Relaxed structures from a DFT study of these cases:
- a 2-atom W cluster on bare C54-TiSi2(001)
- a single W adatom on bare C54-TiSi2(001)
- a 3-atom W cluster on bare C54-TiSi2(001)
- a 4-atom W cluster on bare C54-TiSi2(001)
- a 5-atom W cluster on bare C54-TiSi2(001)
- a 6-atom W cluster on bare C54-TiSi2(001)

They can include metastable forms and reference structures, such as a clean host or a free molecule. Learned potentials proposed many of the starting structures, and made any amorphous part.

A slab (Si64Ti32W3), relaxed in r2SCAN+rVV10 with the first 48 atoms held:
99
Lattice="12.5473 0 0 -1.763 12.492 0 0 0 25" pbc="T T F"
Si 4.962 0.254 2
Ti 2.242 0.781 2
Si 12.07 1.307 2
Si 9.447 1.816 2
Ti 6.727 2.342 2
Si 4.008 2.869 2
Si 1.384 3.377 2
Ti 11.212 3.904 2
Si 8.493 4.43 2
Si 5.869 4.938 2
Ti 3.15 5.465 2
Si 0.43 5.992 2
Si 10.354 6.5 2
Ti 7.634 7.027 2
Si 4.915 7.553 2
Si 2.292 8.062 2
Ti -0.428 8.588 2
Si 9.4 9.115 2
Si 6.776 9.623 2
Ti 4.057 10.15 2
Si 1.338 10.676 2
Si -1.286 11.184 2
Ti 8.542 11.711 2
Si 5.822 12.238 2
Ti 0 0 4.127
Si 9.828 0.527 4.127
Si 7.204 1.035 4.127
Ti 4.485 1.562 4.127
Si 1.765 2.088 4.127
Si 11.689 2.596 4.127
Ti 8.97 3.123 4.127
Si 6.25 3.65 4.127
Si 3.627 4.158 4.127
Ti 0.907 4.684 4.127
Si 10.735 5.211 4.127
Si 8.111 5.719 4.127
Ti 5.392 6.246 4.127
Si 2.673 6.773 4.127
Si 0.049 7.281 4.127
Ti 9.877 7.807 4.127
Si 7.158 8.334 4.127
Si 4.534 8.842 4.127
Ti 1.814 9.369 4.127
Si -0.905 9.896 4.127
Si 9.019 10.404 4.127
Ti 6.299 10.93 4.127
Si 3.58 11.457 4.127
Si 0.956 11.965 4.127
Ti 2.693 3.115 6.246
Si 6.363 7.211 6.222
Si 5.301 9.964 6.212
Si 3.543 0.56 6.297
Si 0.912 1.066 6.254
Ti 10.751 1.583 6.311
Si 8.035 2.109 6.293
Si 5.431 2.565 6.29
Si -0.037 3.675 6.272
Si 9.89 4.197 6.262
Ti 7.181 4.685 6.282
Si 4.47 5.198 6.296
Si 1.865 5.672 6.283
Ti -0.863 6.247 6.262
Si 8.924 6.809 6.332
Ti 3.59 7.795 6.344
Si 0.902 8.316 6.26
Si 10.823 8.812 6.271
Ti 8.096 9.379 6.315
Si 2.761 10.384 6.324
Ti 0.019 10.94 6.321
Si 9.854 11.465 6.252
Si 7.211 11.932 6.338
Ti 4.508 12.487 6.289
Ti 5.913 8.624 8.226
Si 11.249 0.111 8.385
Ti 8.566 0.829 8.413
Si 5.804 1.293 8.445
Si 3.095 1.871 8.437
Ti 0.379 2.373 8.4
Si 10.239 3.042 8.366
Si 7.677 3.373 8.434
Ti 4.944 3.838 8.431
Si 2.239 4.346 8.432
Si -0.394 4.936 8.39
Ti 9.446 5.505 8.432
Ti 1.37 6.977 8.392
Si 11.193 7.561 8.41
Si 0.466 9.435 8.384
Ti 10.412 10.164 8.36
Ti 2.173 11.718 8.409
Si -0.517 12.433 8.374
Si 6.761 5.813 8.538
Si 3.993 6.258 8.508
Si 8.661 8.09 8.54
Si 7.679 10.751 8.537
Si 2.91 9.223 8.55
Si 4.881 11.448 8.623
W 4.428 8.076 10.182
W 6.909 7.606 10.277
W 6.063 9.997 10.313

A slab (Si64Ti32W3, net moment 1.9 μB), relaxed in r2SCAN+rVV10 with the first 48 atoms held:
99
Lattice="12.5473 0 0 -1.763 12.492 0 0 0 25" pbc="T T F"
Si 4.962 0.254 2
Ti 2.242 0.781 2
Si 12.07 1.307 2
Si 9.447 1.816 2
Ti 6.727 2.342 2
Si 4.008 2.869 2
Si 1.384 3.377 2
Ti 11.212 3.904 2
Si 8.493 4.43 2
Si 5.869 4.938 2
Ti 3.15 5.465 2
Si 0.43 5.992 2
Si 10.354 6.5 2
Ti 7.634 7.027 2
Si 4.915 7.553 2
Si 2.292 8.062 2
Ti -0.428 8.588 2
Si 9.4 9.115 2
Si 6.776 9.623 2
Ti 4.057 10.15 2
Si 1.338 10.676 2
Si -1.286 11.184 2
Ti 8.542 11.711 2
Si 5.822 12.238 2
Ti 0 0 4.127
Si 9.828 0.527 4.127
Si 7.204 1.035 4.127
Ti 4.485 1.562 4.127
Si 1.765 2.088 4.127
Si 11.689 2.596 4.127
Ti 8.97 3.123 4.127
Si 6.25 3.65 4.127
Si 3.627 4.158 4.127
Ti 0.907 4.684 4.127
Si 10.735 5.211 4.127
Si 8.111 5.719 4.127
Ti 5.392 6.246 4.127
Si 2.673 6.773 4.127
Si 0.049 7.281 4.127
Ti 9.877 7.807 4.127
Si 7.158 8.334 4.127
Si 4.534 8.842 4.127
Ti 1.814 9.369 4.127
Si -0.905 9.896 4.127
Si 9.019 10.404 4.127
Ti 6.299 10.93 4.127
Si 3.58 11.457 4.127
Si 0.956 11.965 4.127
Si 0.915 1.066 6.246
Ti 2.691 3.113 6.247
Si 6.367 7.209 6.222
Si 5.297 9.967 6.21
Si 9.853 11.47 6.248
Si 3.543 0.561 6.297
Ti 10.751 1.586 6.316
Si 8.031 2.113 6.292
Si 5.433 2.564 6.288
Si -0.04 3.676 6.264
Si 9.893 4.198 6.257
Ti 7.181 4.685 6.281
Si 4.473 5.196 6.296
Si 1.87 5.667 6.282
Ti -0.861 6.245 6.264
Si 8.919 6.81 6.329
Ti 3.591 7.792 6.336
Si 0.902 8.315 6.257
Si 10.825 8.808 6.267
Ti 8.1 9.38 6.314
Si 2.764 10.38 6.321
Ti 0.019 10.941 6.327
Si 7.205 11.934 6.336
Ti 4.507 12.487 6.289
Ti 5.912 8.624 8.223
Ti 10.416 10.165 8.35
Si 11.253 0.103 8.383
Ti 8.56 0.832 8.413
Si 5.788 1.286 8.44
Si 3.107 1.869 8.44
Ti 0.38 2.377 8.396
Si 10.229 3.052 8.358
Si 7.683 3.381 8.434
Ti 4.947 3.836 8.438
Si 2.24 4.342 8.432
Si -0.385 4.922 8.38
Ti 9.451 5.505 8.434
Ti 1.366 6.973 8.393
Si 11.187 7.565 8.407
Si 0.468 9.423 8.381
Ti 2.17 11.714 8.407
Si -0.514 12.451 8.367
Si 6.771 5.814 8.537
Si 3.97 6.249 8.501
Si 8.668 8.081 8.538
Si 2.907 9.208 8.54
Si 7.675 10.764 8.535
Si 4.882 11.443 8.617
W 4.43 8.065 10.172
W 6.913 7.603 10.273
W 6.064 9.996 10.31

A slab (Si64Ti32W3), relaxed in r2SCAN+rVV10 with the first 48 atoms held:
99
Lattice="12.5473 0 0 -1.763 12.492 0 0 0 25" pbc="T T F"
Si 4.962 0.254 2
Ti 2.242 0.781 2
Si 12.07 1.307 2
Si 9.447 1.816 2
Ti 6.727 2.342 2
Si 4.008 2.869 2
Si 1.384 3.377 2
Ti 11.212 3.904 2
Si 8.493 4.43 2
Si 5.869 4.938 2
Ti 3.15 5.465 2
Si 0.43 5.992 2
Si 10.354 6.5 2
Ti 7.634 7.027 2
Si 4.915 7.553 2
Si 2.292 8.062 2
Ti -0.428 8.588 2
Si 9.4 9.115 2
Si 6.776 9.623 2
Ti 4.057 10.15 2
Si 1.338 10.676 2
Si -1.286 11.184 2
Ti 8.542 11.711 2
Si 5.822 12.238 2
Ti 0 0 4.127
Si 9.828 0.527 4.127
Si 7.204 1.035 4.127
Ti 4.485 1.562 4.127
Si 1.765 2.088 4.127
Si 11.689 2.596 4.127
Ti 8.97 3.123 4.127
Si 6.25 3.65 4.127
Si 3.627 4.158 4.127
Ti 0.907 4.684 4.127
Si 10.735 5.211 4.127
Si 8.111 5.719 4.127
Ti 5.392 6.246 4.127
Si 2.673 6.773 4.127
Si 0.049 7.281 4.127
Ti 9.877 7.807 4.127
Si 7.158 8.334 4.127
Si 4.534 8.842 4.127
Ti 1.814 9.369 4.127
Si -0.905 9.896 4.127
Si 9.019 10.404 4.127
Ti 6.299 10.93 4.127
Si 3.58 11.457 4.127
Si 0.956 11.965 4.127
Si 7.395 11.865 6.083
Ti 6.192 0.024 6.233
Si 3.478 0.501 6.24
Si 1.839 5.726 6.24
Ti -0.884 6.274 6.25
Ti 3.626 7.817 6.209
Si 0.911 8.295 6.223
Si 0.921 1.057 6.333
Ti 10.78 1.519 6.349
Si 8.055 1.879 6.269
Si 5.378 2.636 6.288
Si -0.052 3.708 6.299
Si 9.954 4.249 6.302
Si 4.453 5.267 6.312
Si 8.927 6.794 6.293
Si 6.338 7.31 6.285
Si 10.828 8.805 6.27
Si 5.36 9.983 6.292
Si 2.754 10.368 6.288
Ti 0.061 10.908 6.281
Si 9.944 11.405 6.291
Ti 2.699 3.107 6.397
Ti 7.179 4.654 6.403
Ti 8.07 9.413 6.355
W 8.759 -0.001 8.344
Si 4.168 1.545 8.293
W 6.668 1.793 8.321
Ti 9.23 2.879 8.291
Si 0.644 9.443 8.301
Ti 0.125 2.388 8.43
Si 2.165 4.708 8.426
Si 4.08 6.683 8.432
Ti 1.442 7.069 8.369
Si 11.309 7.611 8.362
Ti 5.941 8.79 8.37
Si 3.25 9.069 8.391
Ti 10.641 10.126 8.411
Ti 2.17 11.566 8.421
Si 9.82 12.481 8.429
Ti 4.761 3.994 8.492
Si -0.334 5.079 8.456
Ti 9.473 5.591 8.51
Si 6.61 6.228 8.467
Si 8.65 8.092 8.499
Si -0.284 12.457 8.467
Si 4.73 11.435 8.556
Si 8.161 10.349 9.023
Si 7.237 4.102 9.196
Si 2.479 2.686 9.412
W 10.316 1.376 9.836
Si 10.937 3.829 9.956

A slab (Si64Ti32W3), relaxed in RPBE with the first 48 atoms held:
99
Lattice="12.5473 0 0 -1.763 12.492 0 0 0 25" pbc="T T F"
Si 4.962 0.254 2
Ti 2.242 0.781 2
Si 12.07 1.307 2
Si 9.447 1.816 2
Ti 6.727 2.342 2
Si 4.008 2.869 2
Si 1.384 3.377 2
Ti 11.212 3.904 2
Si 8.493 4.43 2
Si 5.869 4.938 2
Ti 3.15 5.465 2
Si 0.43 5.992 2
Si 10.354 6.5 2
Ti 7.634 7.027 2
Si 4.915 7.553 2
Si 2.292 8.062 2
Ti -0.428 8.588 2
Si 9.4 9.115 2
Si 6.776 9.623 2
Ti 4.057 10.15 2
Si 1.338 10.676 2
Si -1.286 11.184 2
Ti 8.542 11.711 2
Si 5.822 12.238 2
Ti 0 0 4.127
Si 9.828 0.527 4.127
Si 7.204 1.035 4.127
Ti 4.485 1.562 4.127
Si 1.765 2.088 4.127
Si 11.689 2.596 4.127
Ti 8.97 3.123 4.127
Si 6.25 3.65 4.127
Si 3.627 4.158 4.127
Ti 0.907 4.684 4.127
Si 10.735 5.211 4.127
Si 8.111 5.719 4.127
Ti 5.392 6.246 4.127
Si 2.673 6.773 4.127
Si 0.049 7.281 4.127
Ti 9.877 7.807 4.127
Si 7.158 8.334 4.127
Si 4.534 8.842 4.127
Ti 1.814 9.369 4.127
Si -0.905 9.896 4.127
Si 9.019 10.404 4.127
Ti 6.299 10.93 4.127
Si 3.58 11.457 4.127
Si 0.956 11.965 4.127
Si 3.545 0.545 6.328
Si 0.928 1.05 6.293
Ti 10.755 1.579 6.318
Si 8.031 2.108 6.327
Si 5.43 2.567 6.33
Ti 2.696 3.111 6.288
Si -0.032 3.658 6.301
Si 9.902 4.173 6.308
Ti 7.181 4.689 6.321
Si 4.468 5.209 6.34
Si 1.862 5.681 6.316
Ti -0.866 6.246 6.307
Si 6.352 7.224 6.263
Ti 3.591 7.794 6.346
Si 0.887 8.33 6.302
Si 10.821 8.827 6.304
Ti 8.086 9.38 6.349
Si 5.312 9.955 6.261
Ti 0.021 10.937 6.331
Si 9.841 11.476 6.296
Ti 4.512 12.482 6.329
Si 8.926 6.804 6.367
Si 2.764 10.38 6.352
Si 7.212 11.941 6.37
Ti 5.894 8.614 8.315
Si 10.263 2.97 8.449
Si -0.375 4.889 8.441
Si 0.508 9.503 8.444
Si -0.496 12.375 8.436
Si 11.237 0.179 8.454
Ti 8.538 0.824 8.496
Si 5.774 1.282 8.507
Si 3.141 1.824 8.489
Ti 0.421 2.358 8.482
Si 7.692 3.383 8.499
Ti 4.936 3.857 8.51
Si 2.242 4.392 8.475
Ti 9.472 5.494 8.499
Ti 1.351 6.987 8.48
Si 11.197 7.611 8.461
Ti 10.401 10.18 8.453
Ti 2.19 11.694 8.491
Si 6.774 5.82 8.63
Si 3.995 6.346 8.581
Si 8.658 8.079 8.592
Si 3.006 9.16 8.615
Si 7.68 10.758 8.591
Si 4.882 11.378 8.683
W 6.969 7.599 10.411
W 4.486 8.078 10.397
W 6.116 10.009 10.445

A slab (Si64Ti32W3), relaxed in PBEsol with the first 48 atoms held:
99
Lattice="12.5473 0 0 -1.763 12.492 0 0 0 25" pbc="T T F"
Si 4.962 0.254 2
Ti 2.242 0.781 2
Si 12.07 1.307 2
Si 9.447 1.816 2
Ti 6.727 2.342 2
Si 4.008 2.869 2
Si 1.384 3.377 2
Ti 11.212 3.904 2
Si 8.493 4.43 2
Si 5.869 4.938 2
Ti 3.15 5.465 2
Si 0.43 5.992 2
Si 10.354 6.5 2
Ti 7.634 7.027 2
Si 4.915 7.553 2
Si 2.292 8.062 2
Ti -0.428 8.588 2
Si 9.4 9.115 2
Si 6.776 9.623 2
Ti 4.057 10.15 2
Si 1.338 10.676 2
Si -1.286 11.184 2
Ti 8.542 11.711 2
Si 5.822 12.238 2
Ti 0 0 4.127
Si 9.828 0.527 4.127
Si 7.204 1.035 4.127
Ti 4.485 1.562 4.127
Si 1.765 2.088 4.127
Si 11.689 2.596 4.127
Ti 8.97 3.123 4.127
Si 6.25 3.65 4.127
Si 3.627 4.158 4.127
Ti 0.907 4.684 4.127
Si 10.735 5.211 4.127
Si 8.111 5.719 4.127
Ti 5.392 6.246 4.127
Si 2.673 6.773 4.127
Si 0.049 7.281 4.127
Ti 9.877 7.807 4.127
Si 7.158 8.334 4.127
Si 4.534 8.842 4.127
Ti 1.814 9.369 4.127
Si -0.905 9.896 4.127
Si 9.019 10.404 4.127
Ti 6.299 10.93 4.127
Si 3.58 11.457 4.127
Si 0.956 11.965 4.127
Si 0.914 1.054 6.247
Si 6.358 7.21 6.217
Si 5.312 9.964 6.22
Si 9.857 11.47 6.249
Si 3.558 0.541 6.277
Ti 10.757 1.579 6.291
Si 8.044 2.105 6.286
Si 5.423 2.573 6.282
Ti 2.694 3.112 6.255
Si -0.022 3.653 6.253
Si 9.889 4.185 6.261
Ti 7.184 4.685 6.276
Si 4.486 5.202 6.292
Si 1.857 5.683 6.273
Ti -0.864 6.245 6.278
Si 8.931 6.802 6.323
Ti 3.589 7.797 6.324
Si 0.902 8.327 6.26
Si 10.809 8.829 6.258
Ti 8.096 9.378 6.313
Si 2.753 10.387 6.305
Ti 0.018 10.939 6.304
Si 7.199 11.943 6.323
Ti 4.509 12.488 6.282
Ti 5.909 8.614 8.218
Si 11.232 0.149 8.37
Ti 8.539 0.819 8.408
Si 5.786 1.293 8.417
Si 3.152 1.806 8.4
Ti 0.425 2.356 8.385
Si 10.254 2.992 8.36
Si 7.684 3.384 8.426
Ti 4.941 3.848 8.421
Si 2.229 4.398 8.403
Si -0.364 4.866 8.361
Ti 9.47 5.491 8.414
Ti 1.351 6.991 8.383
Si 11.176 7.622 8.386
Si 0.47 9.485 8.375
Ti 10.38 10.171 8.353
Ti 2.192 11.71 8.397
Si -0.502 12.391 8.354
Si 6.783 5.821 8.523
Si 3.976 6.282 8.485
Si 8.646 8.057 8.522
Si 2.941 9.203 8.514
Si 7.664 10.763 8.518
Si 4.9 11.367 8.546
W 4.439 8.069 10.179
W 6.913 7.595 10.269
W 6.069 9.989 10.296

A slab (Si64Ti32W4, net moment 0.9 μB), relaxed in r2SCAN+rVV10 with the first 48 atoms held:
100
Lattice="12.5473 0 0 -1.763 12.492 0 0 0 25" pbc="T T F"
Si 4.962 0.254 2
Ti 2.242 0.781 2
Si 12.07 1.307 2
Si 9.447 1.816 2
Ti 6.727 2.342 2
Si 4.008 2.869 2
Si 1.384 3.377 2
Ti 11.212 3.904 2
Si 8.493 4.43 2
Si 5.869 4.938 2
Ti 3.15 5.465 2
Si 0.43 5.992 2
Si 10.354 6.5 2
Ti 7.634 7.027 2
Si 4.915 7.553 2
Si 2.292 8.062 2
Ti -0.428 8.588 2
Si 9.4 9.115 2
Si 6.776 9.623 2
Ti 4.057 10.15 2
Si 1.338 10.676 2
Si -1.286 11.184 2
Ti 8.542 11.711 2
Si 5.822 12.238 2
Ti 0 0 4.127
Si 9.828 0.527 4.127
Si 7.204 1.035 4.127
Ti 4.485 1.562 4.127
Si 1.765 2.088 4.127
Si 11.689 2.596 4.127
Ti 8.97 3.123 4.127
Si 6.25 3.65 4.127
Si 3.627 4.158 4.127
Ti 0.907 4.684 4.127
Si 10.735 5.211 4.127
Si 8.111 5.719 4.127
Ti 5.392 6.246 4.127
Si 2.673 6.773 4.127
Si 0.049 7.281 4.127
Ti 9.877 7.807 4.127
Si 7.158 8.334 4.127
Si 4.534 8.842 4.127
Ti 1.814 9.369 4.127
Si -0.905 9.896 4.127
Si 9.019 10.404 4.127
Ti 6.299 10.93 4.127
Si 3.58 11.457 4.127
Si 0.956 11.965 4.127
Ti 2.705 3.129 6.243
Si 4.49 5.174 6.245
Ti -0.878 6.248 6.238
Si 6.312 7.292 6.248
Ti 4.493 12.486 6.249
Si 3.523 0.58 6.297
Si 0.91 1.061 6.286
Ti 10.75 1.575 6.291
Si 8.055 2.03 6.257
Si 5.442 2.557 6.274
Si -0.051 3.705 6.267
Si 9.893 4.151 6.281
Ti 7.193 4.66 6.327
Si 1.849 5.681 6.283
Si 8.954 6.79 6.282
Ti 3.607 7.789 6.294
Si 0.868 8.358 6.326
Si 10.836 8.799 6.274
Ti 8.086 9.358 6.295
Si 5.352 9.926 6.274
Si 2.714 10.42 6.262
Si 9.837 11.501 6.296
Si 7.279 11.91 6.329
Ti 0.011 10.95 6.405
Si 3.142 9.25 8.348
Ti 8.533 0.716 8.431
Si 5.821 1.293 8.4
Ti 0.444 2.478 8.398
Si 10.302 2.979 8.434
Si 7.739 3.168 8.371
Ti 5.063 3.892 8.392
Si 2.343 4.387 8.431
Ti 9.347 5.456 8.399
Si 6.655 6.16 8.363
Si 4.107 6.3 8.354
Ti 1.446 6.967 8.4
Si 8.536 7.991 8.416
Ti 5.719 8.563 8.381
Ti 10.266 10.107 8.379
Si 4.988 11.193 8.392
Ti 2.273 11.739 8.423
Si 1.609 0.182 8.512
Si 3.269 1.981 8.473
Si -0.508 5.082 8.459
Si 11.252 7.436 8.492
Si 11.182 0.592 8.586
Si 0.705 9.429 8.622
Si 7.493 10.478 8.621
W -0.569 10.925 10.14
W 9.14 11.405 10.288
W 0.219 0.851 10.551
W 10.746 11.645 12.141

A slab (Si64Ti32W4), relaxed in r2SCAN+rVV10 with the first 48 atoms held:
100
Lattice="12.5473 0 0 -1.763 12.492 0 0 0 25" pbc="T T F"
Si 4.962 0.254 2
Ti 2.242 0.781 2
Si 12.07 1.307 2
Si 9.447 1.816 2
Ti 6.727 2.342 2
Si 4.008 2.869 2
Si 1.384 3.377 2
Ti 11.212 3.904 2
Si 8.493 4.43 2
Si 5.869 4.938 2
Ti 3.15 5.465 2
Si 0.43 5.992 2
Si 10.354 6.5 2
Ti 7.634 7.027 2
Si 4.915 7.553 2
Si 2.292 8.062 2
Ti -0.428 8.588 2
Si 9.4 9.115 2
Si 6.776 9.623 2
Ti 4.057 10.15 2
Si 1.338 10.676 2
Si -1.286 11.184 2
Ti 8.542 11.711 2
Si 5.822 12.238 2
Ti 0 0 4.127
Si 9.828 0.527 4.127
Si 7.204 1.035 4.127
Ti 4.485 1.562 4.127
Si 1.765 2.088 4.127
Si 11.689 2.596 4.127
Ti 8.97 3.123 4.127
Si 6.25 3.65 4.127
Si 3.627 4.158 4.127
Ti 0.907 4.684 4.127
Si 10.735 5.211 4.127
Si 8.111 5.719 4.127
Ti 5.392 6.246 4.127
Si 2.673 6.773 4.127
Si 0.049 7.281 4.127
Ti 9.877 7.807 4.127
Si 7.158 8.334 4.127
Si 4.534 8.842 4.127
Ti 1.814 9.369 4.127
Si -0.905 9.896 4.127
Si 9.019 10.404 4.127
Ti 6.299 10.93 4.127
Si 3.58 11.457 4.127
Si 0.956 11.965 4.127
Ti 6.274 0 6.18
Si 9.884 4.208 6.25
Ti -0.882 6.246 6.23
Si 0.901 8.283 6.25
Si 3.519 0.584 6.252
Si 0.914 1.057 6.27
Ti 10.766 1.569 6.348
Si 8.043 2.117 6.295
Si 5.392 2.627 6.276
Ti 2.682 3.122 6.277
Si -0.041 3.697 6.279
Si 4.48 5.192 6.296
Si 1.857 5.681 6.278
Si 8.927 6.811 6.278
Si 6.304 7.299 6.296
Si 10.825 8.794 6.279
Ti 8.102 9.37 6.277
Si 5.392 9.864 6.276
Si 2.741 10.375 6.295
Ti 0.018 10.922 6.348
Si 9.87 11.434 6.27
Si 7.265 11.908 6.252
Ti 7.193 4.689 6.364
Ti 3.592 7.803 6.364
Si 5.781 1.26 8.221
Si 5.003 11.232 8.221
Ti 8.498 0.713 8.334
Ti 2.286 11.779 8.334
Si 11.293 0.022 8.416
Ti 0.332 2.385 8.386
Si 10.197 3.11 8.352
Si 2.17 4.401 8.429
Si -0.453 5.022 8.417
Ti 9.37 5.521 8.405
Si 6.667 6.169 8.406
Si 4.117 6.323 8.406
Ti 1.414 6.972 8.405
Si 11.237 7.469 8.417
Si 8.614 8.091 8.429
Si 0.587 9.382 8.352
Ti 10.452 10.107 8.386
Si -0.509 12.469 8.416
Ti 5.003 3.848 8.478
Ti 5.781 8.644 8.478
Si 2.99 2.006 8.587
Si 7.707 3.282 8.647
Si 3.078 9.21 8.648
Si 7.793 10.486 8.587
W 4.512 0.87 10.272
W 6.272 11.622 10.273
W 6.902 1.419 10.361
W 3.882 11.073 10.362

A slab (Si64Ti32W4, net moment 0.9 μB), relaxed in r2SCAN+rVV10 with the first 48 atoms held:
100
Lattice="12.5473 0 0 -1.763 12.492 0 0 0 25" pbc="T T F"
Si 4.962 0.254 2
Ti 2.242 0.781 2
Si 12.07 1.307 2
Si 9.447 1.816 2
Ti 6.727 2.342 2
Si 4.008 2.869 2
Si 1.384 3.377 2
Ti 11.212 3.904 2
Si 8.493 4.43 2
Si 5.869 4.938 2
Ti 3.15 5.465 2
Si 0.43 5.992 2
Si 10.354 6.5 2
Ti 7.634 7.027 2
Si 4.915 7.553 2
Si 2.292 8.062 2
Ti -0.428 8.588 2
Si 9.4 9.115 2
Si 6.776 9.623 2
Ti 4.057 10.15 2
Si 1.338 10.676 2
Si -1.286 11.184 2
Ti 8.542 11.711 2
Si 5.822 12.238 2
Ti 0 0 4.127
Si 9.828 0.527 4.127
Si 7.204 1.035 4.127
Ti 4.485 1.562 4.127
Si 1.765 2.088 4.127
Si 11.689 2.596 4.127
Ti 8.97 3.123 4.127
Si 6.25 3.65 4.127
Si 3.627 4.158 4.127
Ti 0.907 4.684 4.127
Si 10.735 5.211 4.127
Si 8.111 5.719 4.127
Ti 5.392 6.246 4.127
Si 2.673 6.773 4.127
Si 0.049 7.281 4.127
Ti 9.877 7.807 4.127
Si 7.158 8.334 4.127
Si 4.534 8.842 4.127
Ti 1.814 9.369 4.127
Si -0.905 9.896 4.127
Si 9.019 10.404 4.127
Ti 6.299 10.93 4.127
Si 3.58 11.457 4.127
Si 0.956 11.965 4.127
Si 6.367 7.227 6.196
Si 5.346 9.909 6.184
Si 9.899 11.432 6.243
Ti 6.255 0.014 6.318
Si 3.57 0.489 6.268
Si 0.938 1.026 6.255
Ti 10.772 1.582 6.344
Si 8.037 2.138 6.292
Si 5.393 2.607 6.266
Ti 2.691 3.092 6.319
Si -0.031 3.678 6.253
Si 9.862 4.207 6.276
Ti 7.167 4.718 6.321
Si 4.452 5.214 6.263
Si 1.84 5.728 6.26
Ti 11.656 6.247 6.275
Si 8.907 6.838 6.329
Ti 3.606 7.789 6.297
Si 0.883 8.305 6.256
Si 10.827 8.819 6.26
Ti 8.099 9.375 6.272
Si 2.76 10.328 6.315
Ti 0.05 10.924 6.316
Si 7.241 11.875 6.408
Ti 5.852 8.566 8.189
Ti 0.412 2.365 8.341
Si 2.121 4.512 8.348
Si 0.653 9.464 8.345
Si 5.149 11.157 8.35
Si 9.271 12.411 8.342
Ti 8.543 0.82 8.436
Si 5.8 1.463 8.39
Si 3.178 1.573 8.396
Si 10.241 3.083 8.396
Si 7.616 3.362 8.42
Ti 4.849 3.894 8.392
Si -0.433 4.869 8.389
Ti 9.395 5.54 8.421
Si 4.115 6.422 8.382
Ti 1.325 6.97 8.423
Si 11.218 7.63 8.381
Ti 10.489 10.166 8.398
Ti 2.328 11.634 8.378
Si -0.599 12.402 8.387
Si 8.734 8.187 8.499
Si 6.642 5.867 8.685
Si 3.128 8.898 8.735
W 7.674 10.498 9.129
W 7.038 7.927 10.248
W 5.031 9.65 10.315
Si 5.979 12.049 10.499
W 7.171 10.132 11.496

A slab (Si64Ti32W4, net moment 0.5 μB), relaxed in r2SCAN+rVV10 with the first 48 atoms held:
100
Lattice="12.5473 0 0 -1.763 12.492 0 0 0 25" pbc="T T F"
Si 4.962 0.254 2
Ti 2.242 0.781 2
Si 12.07 1.307 2
Si 9.447 1.816 2
Ti 6.727 2.342 2
Si 4.008 2.869 2
Si 1.384 3.377 2
Ti 11.212 3.904 2
Si 8.493 4.43 2
Si 5.869 4.938 2
Ti 3.15 5.465 2
Si 0.43 5.992 2
Si 10.354 6.5 2
Ti 7.634 7.027 2
Si 4.915 7.553 2
Si 2.292 8.062 2
Ti -0.428 8.588 2
Si 9.4 9.115 2
Si 6.776 9.623 2
Ti 4.057 10.15 2
Si 1.338 10.676 2
Si -1.286 11.184 2
Ti 8.542 11.711 2
Si 5.822 12.238 2
Ti 0 0 4.127
Si 9.828 0.527 4.127
Si 7.204 1.035 4.127
Ti 4.485 1.562 4.127
Si 1.765 2.088 4.127
Si 11.689 2.596 4.127
Ti 8.97 3.123 4.127
Si 6.25 3.65 4.127
Si 3.627 4.158 4.127
Ti 0.907 4.684 4.127
Si 10.735 5.211 4.127
Si 8.111 5.719 4.127
Ti 5.392 6.246 4.127
Si 2.673 6.773 4.127
Si 0.049 7.281 4.127
Ti 9.877 7.807 4.127
Si 7.158 8.334 4.127
Si 4.534 8.842 4.127
Ti 1.814 9.369 4.127
Si -0.905 9.896 4.127
Si 9.019 10.404 4.127
Ti 6.299 10.93 4.127
Si 3.58 11.457 4.127
Si 0.956 11.965 4.127
Si 7.931 2.106 6.21
Ti 2.778 3.11 6.209
Si 0.146 3.553 6.22
Si 6.334 7.256 6.242
Ti 3.588 7.807 6.223
Si 5.372 9.881 6.24
Si 7.077 12.043 6.214
Si 3.575 0.533 6.341
Si 0.988 1.141 6.251
Ti 10.69 1.575 6.326
Si 5.443 2.655 6.311
Si 9.88 4.198 6.252
Si 4.449 5.277 6.253
Si 1.835 5.66 6.296
Si 8.955 6.799 6.262
Si 0.872 8.328 6.285
Si 10.809 8.817 6.28
Ti 8.068 9.421 6.344
Si 2.736 10.35 6.303
Si 9.885 11.454 6.279
Ti 4.447 12.487 6.343
Ti 7.186 4.68 6.367
Ti -0.873 6.186 6.369
Ti 0.001 10.981 6.416
Si 8.376 11.824 8.221
Si 8.836 3.092 8.278
W 11.361 3.508 8.272
Ti 4.503 4.003 8.35
Ti 5.854 8.569 8.323
W 12.357 0.498 8.365
Ti 8.067 0.74 8.372
Ti 2.394 1.437 8.438
Si 5.008 1.507 8.391
Si 1.534 3.972 8.37
Ti 9.373 5.55 8.441
Si 6.639 6.199 8.417
Ti 1.452 6.933 8.378
Si 11.171 7.672 8.446
Si 8.56 7.961 8.4
Si 3.178 9.025 8.413
Si 4.891 10.852 8.397
Si 4.104 6.71 8.53
Si 0.508 9.409 8.48
Ti 10.287 10.095 8.454
Ti 2.29 11.566 8.487
Si -0.151 11.519 9.242
Si 6.963 4.105 9.265
Si -0.602 5.665 9.271
Si 7.758 9.882 9.366
W 10.289 1.48 9.545
Si 6.106 0.041 9.854
W 0.207 2.332 9.968
